Calculated properties

| formula | space group | method | E_form [eV/atom] |
|---|---|---|---|
| Na2PbSnCl6 | R3, no. 146 | MACE-MPA-0 (machine-learned potential) | -1.50 |